Simulation summary

zincblende SiC, In_C defect
functional: DFT-HSE06
distance between In and its nearest neighbor Si in the +4 charge state: 2.39 Å
displacement of In from the lattice site in charge state +4: 0.16 Å
distance between In and its nearest neighbor Si in the +3 charge state: 2.36 Å
displacement of In from the lattice site in charge state +3: 0.15 Å
distance between In and its nearest neighbor Si in the +2 charge state: 2.35 Å
displacement of In from the lattice site in charge state +2: 0.02 Å

diamond cubic Si [#227], In_Si defect
functional: DFT-r2SCAN
distance between In and its nearest neighbor Si in the -1 charge state: 2.48 Å
displacement of In from the lattice site in charge state -1: 0.01 Å